Within ωB97M-V//ωB97X-D3(BJ), gaseous Ir(thd)(CO)2 (name: dicarbonyl(2,2,6,6-tetramethyl-3,5-heptanedionato)iridium) is found to have a contribution of carbon 2p atomic orbitals to the molecular orbital holding the excess electron in the relaxed anion of 70 %, a contribution of oxygen 2p atomic orbitals to the molecular orbital holding the excess electron in the relaxed anion of 22 % and a r.m.s. radius of the attached electron's orbital in the geometry-optimised anion of 2.1 Å.
Within r2SCAN-D4//ωB97X-D3(BJ), the product complex of the gas-phase ligand exchange Cu(iPr-amd) + AlCl3 → CuCl + Al(iPr-amd)Cl2 (singlet; iPr-amd: N,N'-diisopropylacetamidinate) (remark: not checked against measurements) is found to have an enthalpy minus the summed enthalpies of the isolated reactants, all at 298 K of -310.8 kJ/mol.
Within rev-vdW-DF2, the reaction Al(hfac)(CH3)2* → Al(hfac)(CH3)* + CH3* on Ru(0001) (hfac: hexafluoroacetylacetonate) (remark: this method missed its lab check) is found to have a transition-state energy relative to the adsorbed reactant of 0.09 eV and an E<sub>TS</sub> relative to the gas-phase reactant of -2.66 eV.
*SiCl<sub>2</sub>CH<sub>3</sub> → *CH<sub>3</sub> + *SiCl<sub>2</sub> on the Si-terminated (112) facet of tetragonal-phase WSi<sub>2</sub> was studied in optB88-vdW//rev-vdW-DF2 (remark: the same calculation in rev-vdW-DF2 missed its lab check; only an estimate, as no saddle converged), where its transition-state energy relative to the adsorbed reactant equals 1.14 eV.
Within PBEsol on rescaled r2SCAN geometries, a self-supporting film (orientation (100), thickness 0.89 nm) of copper (Fm-3m, cubic) (d = 5 ML, current parallel to [001], T = 300 K) (remark: not checked against measurements) is found to have a ballistic electrical conductance per unit transverse length of 12.1 G₀/nm, a ballistic Landauer conductance per cross-sectional area G/A of 1.05 ×10¹⁵ S/m², a ballistic conductance per unit area relative to bulk of 0.942 and a conductivity relative to bulk at the same constant relaxation time of 0.891.
Within HSE06-D3(BJ)//r2SCAN+rVV10, the reaction O-[C3H9Si]* + SiH(NMe2)3 → O-SiH(NMe2)2* + [C3H9Si]NMe2 (SiH(NMe2)3 = tris(dimethylamino)silane) at a full inhibitor layer of (dimethylamino)trimethylsilane (bound by SiMe3(NMe2) + H* → SiC3H9* + C2H7N; 2.8 per nm²) on a-SiO<sub>2</sub> with an OH site density of 4.1 sites/nm² (lateral cell area: 1.45 nm²) (remark: not checked against measurements; one patch of a glass that a learned potential made; the slab has a lower form) is found to have an apparent barrier (transition state vs. separated reactants) of 2.25 eV, an activation barrier from the adsorbed state of 2.92 eV, a reaction energy to the adsorbed products, relative to the separated reactants of 1.62 eV and a ΔE<sub>rxn</sub> (separated reactants → separated products) of 0.01 eV.
Within PBE0-D3(BJ) on r2SCAN+rVV10 geometries, the reaction Si-C + HF → Si-F + H-C of one molecule with one Si-C bond in a-SiBCN containing 8 at.% H (Si<sub>28</sub>B<sub>24</sub>N<sub>54</sub>C<sub>8</sub>H<sub>10</sub> cell) (one 1.82 Å bond picked for low TS energy, with 3 N and 1 C on the attacked Si and 1 B and 2 Si on the leaving C, whose other bonds make 106° and 133° with the reacting bond) (remark: the glass is a bond-switching model; this glass's gap and easiest reactions may be those of defects; the attacked bond doesn't fully break) is found to have a computed HOMO–LUMO gap of the transition-state cell at Γ of 4.55 eV and a computed supercell band gap at Γ in the product state of 4.32 eV.
the oxidative addition reaction Rh(CH<sub>2</sub>CHCH<sub>2</sub>)(CO)<sub>2</sub> + H<sub>2</sub>O → RhH(CH<sub>2</sub>CHCH<sub>2</sub>)(OH)(CO)<sub>2</sub> in the gas phase was studied in PW6B95-D3(BJ)//ωB97X-D3(BJ) (remark: the same calculation in ωB97M-V missed its lab check on activation energies), where its activation enthalpy at 298 K relative to the separated reactants on the singlet surface equals 181.2 kJ/mol.
Within HSE06 on r2SCAN geometries, a Zn atom (bonded to 4 O; 3.62 Å from the defect) at an O vacancy (charge 0; the missing O was bonded to 1 In and 3 Zn; nearest metals Zn at 1.5 Å, Zn at 1.6 Å, In at 2.0 Å, Zn at 3.1 Å and Ga at 3.6 Å) in amorphous indium gallium zinc oxide with an atomic ratio of In:Ga:Zn = 2:1:2 (remark: such values missed their lab check; a learned potential made the glass) is found to have a QCC C_Q for Zn-67 of 20.7 MHz.
Within r2SCAN+rVV10, B_Al at the 180° domain wall parallel to (21-30) in hexagonal wurtzite AlN (IDB* inversion boundary, one kink per 2½ unit cells, kink-migration step, biaxial strain of +2% ⊥ P, defect charge q = 0, one defect per 82 Å² of boundary) (remark: not checked against measurements) is found to have a trapping energy of the defect at the domain wall, positive if attractive of 0.145 eV and a magnitude of the energy change of the defect from one domain to the other of 0.000 eV.
B substituting for C in β-silicon carbide (3C polytype, charge 0, spin 1/2, about C1 symmetry, nucleus: Si with 3 C at 1.87 to 1.88 Å and 1 B at 2.02 Å, 2.02 Å from the atom with the most spin) was studied in HSE06, where its ∫(ρ↑ − ρ↓) dV over the atom's Voronoi cell equals 0.130 electrons, its net s-electron spin within the atom's projector augmented-wave sphere equals 0.007 electrons, its l = 1 component of the spin population in the atom's PAW sphere equals 0.074 electrons and its d-projected spin magnetization within the atom's PAW sphere equals 0.015 electrons.
(Er, Ta) co-doped rutile TiO<sub>2</sub> with 1 Er and 1 Ta on Ti sites in 8 formula units (clamped single-domain crystal at 0 K, lowest-energy atomic arrangement found, optimized at zero stress, space group Cm, referred to ideal rutile axes a ≤ b) was studied in r2SCAN+rVV10 with PBEsol's Born charges and ε∞ (remark: this method missed its lab check; a very soft mode makes the permittivity uncertain along one axis; the cell is polar, so this may be a frozen ferroelectric's response; undoped rutile TiO2 comes out much too soft), where its lowest principal static k-value equals 100, its middle eigenvalue of ε<sub>static</sub> equals 113 and its maximum principal static relative permittivity equals 327.